hydroxylated h-La2O3(0001) with 10.0 OH nm⁻², Cl atom (bonded to La of the surface; accepting 3 H bonds from O) of reacted Cl2 (split into 2 × Cl (on La)), coverage = 0.83/nm2 by PBEsol ΔSCF on r2SCAN+rVV10 geometries (remark: its lab check passed, but had no case like this; one of several forms of this termination; the surface is metastable, as it has a lower form; other products may be lower; a little less sure, as it converged slowly) => BE(Cl 2p3/2) relative to E_vac of the surface prior to adsorption (single-line experimental calibration) 201.18 eV
clean Ta(110) surface, Cl atom (bonded to 3 Ta of the surface; one of 2 alike) of reacted BCl3 (split into BCl (on Ta) and 2 × Cl (on Ta)), coverage = 0.81/nm2 by r2SCAN ΔSCF on r2SCAN+rVV10 geometries (remark: its lab check passed, but had no case like this; other products may be lower) => Cl 2p3/2 binding energy (referenced to the Fermi level, calibrated to one measured line) 199.62 eV
clean W(110) surface, Cl atom (bonded to 3 W of the surface; one of 2 alike) of reacted WCl6 (split into Cl4W (on W) and 2 × Cl (on W)), coverage = 0.88/nm2 by RPBE ΔSCF on r2SCAN+rVV10 geometries (remark: its lab check passed, but had no case like this; other products may be lower) => Cl 2p3/2 binding energy (referenced to the Fermi level, calibrated to one measured line) 199.58 eV
bare GaN(10-10), Cl atom (in AlCl2; bonded to Al) of reacted AlCl3 (split into AlCl2 (on Ga and N) and Cl (on Ga)), coverage 1.01 per nm² by HSE06 ΔSCF on r2SCAN+rVV10 geometries (remark: its lab check passed, but had no case like this; other products may be lower) => BE(Cl 2p3/2) relative to E_vac of the surface prior to adsorption (single-line experimental calibration) 204.38 eV
α-cristobalite-type SiO2(101) with a surface chlorine concentration of 4.9 × 10¹⁸ atoms m⁻², Cl atom (in CH3AlCl; bonded to Al) of reacted AlMe2Cl (split into CH3AlCl2 (with Cl from the slab, on Cl) and CH3 (on Si)), coverage = 0.61/nm2 by HSE06 ΔSCF on r2SCAN+rVV10 geometries (remark: its lab check passed, but had no case like this; other products may be lower) => BE(Cl 2p3/2) relative to E_vac of the surface prior to adsorption (single-line experimental calibration) 204.67 eV
Si0.5Ge0.5(100)-(2×1):Cl with one Cl per dimer atom, surface Cl atom (bonded to Al of the adsorbate; 0.5 Å below the adsorbate-free surface's top heavy atom) beside reacted AlMe3 (split into C2H6AlCl (with Cl from the slab, on Cl) and CH3 (on Si)), coverage = 0.82/nm2 by HSE06 ΔSCF on r2SCAN+rVV10 geometries (remark: its lab check passed, but had no case like this; one random arrangement of the alloy; other products may be lower) => BE(Cl 2p3/2) relative to E_vac of the surface prior to adsorption (single-line experimental calibration) 203.94 eV
clean α-Al2O3(0001), Cl atom (in Cl2OW; bonded to W, and to Al of the surface) of reacted WOCl4 (split into Cl2OW (on Al and O) and 2 × Cl (on Al)), coverage = 0.73/nm2 by HSE06 ΔSCF on r2SCAN+rVV10 geometries (remark: its lab check passed, but had no case like this; other products may be lower) => BE(Cl 2p3/2) relative to E_vac of the surface prior to adsorption (single-line experimental calibration) 205.04 eV
dimerized Si(100) (2×1) with a monolayer of H, one on each dimer atom, Cl atom (in Cl4HMo; bonded to Mo; 2.3 Å above the adsorbate-free surface's top heavy atom; one of 3 alike) of reacted MoOCl4 (split into Cl4Mo (on H) and O (on Si)), coverage = 0.85/nm2 by HSE06 ΔSCF on r2SCAN+rVV10 geometries (remark: its lab check passed, but had no case like this; other products may be lower) => BE(Cl 2p3/2) relative to E_vac of the surface prior to adsorption (single-line experimental calibration) 203.79 eV
bare TiN(100) surface, Cl atom (bonded to Ti of the surface) of the adsorbed product of the step SiCl3* → SiCl2* + Cl* (earlier: Si2Cl6 dissociates at its bond to SiCl3; SiCl3 = trichlorosilyl), coverage = 0.86/nm2 by RPBE ΔSCF on r2SCAN+rVV10 geometries (remark: its lab check passed, but had no case like this; the program warned about the relaxation's electronic state; the product may have lower forms) => Cl 2p3/2 binding energy (referenced to the Fermi level, calibrated to one measured line) 197.88 eV
β-Si3N4 (0001) facet functionalized with NH2 at 6.0/nm² and NH at 6.0/nm², Cl atom (in a molecule with no bond to the surface; bonded to Cl; accepting an H bond from N) of intact adsorbed Cl2, coverage = 0.67/nm2 by HSE06 ΔSCF on r2SCAN+rVV10 geometries (remark: its lab check passed, but had no case like this; less sure, as electrons probably drifted into a level that the hole pulls down; a charge-transfer final state, so the main line may lie higher) => BE(Cl 2p3/2) relative to E_vac of the surface prior to adsorption (single-line experimental calibration) 203.77 eV
Ru(0001) with one hcp-bound O atom per four top-layer Ru atoms (2×2 periodicity), Cl atom (bonded to Nb, and to Ru of the surface; one of 2 alike) of intact adsorbed NbCl5, coverage = 0.99/nm2 by RPBE ΔSCF on r2SCAN+rVV10 geometries (remark: its lab check passed, but had no case like this) => Cl 2p3/2 binding energy (referenced to the Fermi level, calibrated to one measured line) 198.56 eV
amorphous HfO2 with 6.7 F per nm², Cl atom (bonded to B) of intact adsorbed BCl3, coverage 0.84 per nm² by r2SCAN ΔSCF on r2SCAN+rVV10 geometries (remark: its lab check passed, but had no case like this; one small patch, and a learned potential made the glass; the surface is metastable, as it has a lower form) => BE(Cl 2p3/2) relative to E_vac of the surface prior to adsorption (single-line experimental calibration) 204.55 eV
clean Cu(100) surface, Cl atom (bonded to B, and to Cu of the surface; one of 2 alike) of intact adsorbed BCl3, coverage = 0.99/nm2 by r2SCAN ΔSCF on r2SCAN+rVV10 geometries (remark: its lab check passed, but had no case like this) => Cl 2p3/2 binding energy (referenced to the Fermi level, calibrated to one measured line) 199.21 eV
wurtzite ZnO(10-10) fluorinated to 11.9 F/nm², Cl atom (bonded to 2 Zn of the surface) of reacted ZrCl4 (split into Cl3F2Zr (with F2 from the slab, on O and Zn) and Cl (on Zn)), coverage = 0.75/nm2 by r2SCAN ΔSCF on r2SCAN+rVV10 geometries (remark: its lab check passed, but had no case like this; the surface is metastable, as it has a lower form; other products may be lower) => BE(Cl 2p3/2) relative to E_vac of the surface prior to adsorption (single-line experimental calibration) 205.74 eV
non-crystalline InGaZnO4 carrying 6.9 OH per nm² of surface, Cl atom (in AlCl; bonded to Al; accepting an H bond from O) of the adsorbed product of the step O-H* + O-AlCl2* → (O)2AlCl* + HCl (earlier: AlCl3 monomer binds at O-H and loses Cl as HCl), coverage = 0.86/nm2 by r2SCAN ΔSCF on r2SCAN+rVV10 geometries (remark: its lab check passed, but had no case like this; one small patch, and a learned potential made the glass; the surface is metastable, as it has a lower form; the product may have lower forms) => BE(Cl 2p3/2) relative to E_vac of the surface prior to adsorption (single-line experimental calibration) 203.39 eV
non-crystalline Ta2O5 carrying 4.7 OH per nm² of surface, Cl atom (bonded to Mo; accepting an H bond from O; Cl-Mo 2.36 Å) of intact adsorbed MoO2Cl2, coverage = 0.79/nm2 by r2SCAN ΔSCF on r2SCAN+rVV10 geometries (remark: its lab check passed, but had no case like this; one small patch, and a learned potential made the glass; the surface is metastable, as it has a lower form) => BE(Cl 2p3/2) relative to E_vac of the surface prior to adsorption (single-line experimental calibration) 203.36 eV